Simulation summary

We ran rev-vdW-DF2//r2SCAN+rVV10 on the reaction Mo(PhEt)2 → Mo(PhEt)* + PhEt* (Mo(PhEt)2 = bis(ethylbenzene)molybdenum) on bare platinum(111) (1.07 nm² periodic slab model) (remark: r2SCAN+rVV10 missed its lab check on barriers; a structure isn't fully relaxed; from a constrained structure, not a true saddle; its electronic state is in doubt) and found that its transition-state energy (relative to the separated reactants) is -2.26 eV.

We ran PBEsol on P at the symmetric (11-22)[1-100] tilt GB in Ru (hcp) (1.06 at/nm² of solute) (remark: the same calculation in r2SCAN missed its lab check) and found that its segregation energy from its most stable site in bulk Ru (negative if bound) (most stable site) is -0.63 eV.

When MoCl5 adsorbed on amorphous TiO2 with 4.1×10¹⁴ OH/cm² (1.46 nm² periodic slab model) is calculated with r2SCAN+rVV10 (remark: includes a surface proton's move; one patch of a glass that a learned potential made), the change in the cell's dipole moment on adsorption (positive if its positive end points outward) is -0.73 e Å, the zero-point correction to the adsorption energy is 0.05 eV and the harmonic entropy of adsorption (250 °C, 1 bar) is -199 J/(mol K).

When the 12 O atoms (those within 4 Å of the defect) at an O vacancy (charge 0; the missing O was bonded to 3 In and 1 Ga; nearest metals In at 1.7 Å, In at 2.2 Å, Ga at 2.2 Å, In at 2.3 Å and Ga at 3.5 Å) in amorphous InGaZnO4 (a-InGaZnO4) is calculated with r2SCAN (remark: not checked against measurements; a learned potential made the glass; it may ionize in a larger cell), the mean initial-state O 1s binding-energy shift (relative to the same atoms without the defect) is 0.11 eV.

When an intermediate of the gas-phase oxidative addition Ir(CH2CHCH2)(CO)2 + H2 → IrH2(CH2CHCH2)(CO)2 (singlet, with both the old and the new bonds) is calculated with PBE0-D3(BJ)//ωB97X-D3(BJ) (remark: not checked against measurements), the enthalpy at 298 K relative to the separated reactants is 19.5 kJ/mol.

When a Zn atom (bonded to 4 O; 3.06 Å from the defect) at an O vacancy holding one H (charge -1; as H on metal; the missing O was bonded to 1 In and 2 Ga; nearest metals Ga at 1.8 Å, Ga at 2.0 Å, Ga at 2.8 Å, In at 3.0 Å and Zn at 3.3 Å) in a-InGaZnO (In:Ga:Zn = 1:3:2) is calculated with LAK on r2SCAN geometries (remark: such values missed their lab check; a learned potential made the glass; metals trap two of the electrons, and in HSE06 such forms are almost never as stable as charge +1; includes a lasting rearrangement of the glass), the quadrupole coupling C_Q of ⁶⁷Zn is 20.2 MHz.

When the reaction MoO2Cl2 → MoO2Cl* + Cl* at a full inhibitor layer of butanethiol (bound by BuSH + OH* → C4H9S* + H2O; 3.3 per nm²) on amorphous HfO2 with 6.7×10¹⁴ OH/cm² (1.19 nm² periodic slab model) is calculated with optB88-vdW//r2SCAN+rVV10 (remark: not checked against measurements; one patch of a glass that a learned potential made), the reaction energy (from the separated reactants to the adsorbed products) is -0.69 eV.

When the gas-phase reaction PH2(OMe) → PH2 + OMe is calculated with r2SCAN-D4//PBE0-D3(BJ) (remark: not checked against measurements), the bond dissociation enthalpy at 298 K is 300.4 kJ/mol.